| formula | symmetry | system | method | result |
|---|---|---|---|---|
| monoclinic NiCu4 | C2/m | - | MACE-MPA-0 (machine-learned potential) | Hill shear modulus 53.58 GPa; Young's modulus (Voigt–Reuss–Hill average) 142.6 GPa; Poisson's ratio (Voigt–Reuss–Hill average) 0.331; aggregate compressional wave velocity V_P 4.901 km s⁻¹; polycrystalline shear wave velocity 2.463 km s⁻¹; Debye temperature from elastic constants 361.6 K |
| PdSeO3 | - | neutral V_Se center in a sheet, cell size N_atoms = 20 | GGA-PBE | computed largest energy gap near the Fermi level 0.424 eV; computed HOMO-LUMO gap 0.393 eV |